Simulation summary

Crystal & Symmetry & Case & Functional & Computed widest gap near the Fermi level [eV] & Computed gap between filled and empty levels [eV] & Net spin moment of the cell [μB] & Largest spin moment on one atom [μB] \\
\hline
K2Na2SSe & P4mm, tetragonal & neutral H at an interstitial site (H_{i}), 24-atom cell & DFT-HSE06 & 1.603 & 1.603 & 1 & 0.363 \\